Calculated properties

Crystal & Space group & System & Theory & Remark & Result \\
\hline
Se$_2$Ta & - & 2D slab & revPBE & doubtful & mean density of states in a window of roughly ±0.4 eV centred on E$_F$ 0.638 states/eV per atom \\
(11$\bar{2}$0)-oriented hexagonal MoN$_2$Nb surface & P$\bar{6}$m2 & 7.3 Å film & SevenNet-l3i5 (machine-learned potential) & - & surface energy σ 1.29 J/m^2 \\
(11$\bar{2}$0)-oriented trigonal C$_2$Cs$_2$Pd surface & P$\bar{3}$m1 & 11.5 Å film & HSE06 & - & electron affinity (EA) 1.14 eV \\
hexagonal Laves phase Os$_2$Sc & - & Mg incorporated on the Sc sublattice, 1 in 12 & PET-MAD-S 1.6 (machine-learned potential) & - & ΔE$_{sub}$ 1.56 eV \\
orthorhombic CdPb$_3$Rh$_2$ & Fmm2 & - & PBE & - & mean atomic volume 22.0 Å^3/atom \\
Bi$_2$S$_3$Sb$_2$Te$_3$ & - & Hf incorporated on the Sb sublattice (site 1 of 2) in a sheet, 1 in 4 & HSE06 & doubtful & work function Φ 4.48 eV \\
rhombohedral GeSb$_2$Te$_4$ & R3m & - & r2SCAN & - & calculated direct gap E$_g$,dir 0.277 eV \\
hexagonal NZr & P6$_3$/mmc & Ti incorporated on the Zr sublattice, 1 in 18 & optB88-vdW & doubtful: it includes the strain energy of another functional's geometry & ΔE$_{sub}$ 0.56 eV \\